{"formula": "K2CdTiO4", "sg": "I-4", "case": "+1.12% [001]/[110] shear strain", "xc": "r²SCAN+D3(BJ)-ATM", "strain energy per atom [meV atom⁻¹]": 0.141, "shearing stress (τ) [GPa]": 0.237}